Computed values

Within HSE06, Ir substituting for Ga in GaInO4Zn [P2/m, No. 10] (Ga and Zn ordered in rows, charge 0, spin 1, about Cs symmetry, nucleus: Zn with 4 O at 1.96 to 2.00 Å, 3.44 Å from the atom with the most spin, mean of 2 alike) (remark: the isotropic part lacks core polarization) is found to have an isotropic ⁶⁷Zn hyperfine coupling a of 3.27 MHz and an axial ⁶⁷Zn hyperfine coupling b (A∥ = a + 2b) of 0.47 MHz.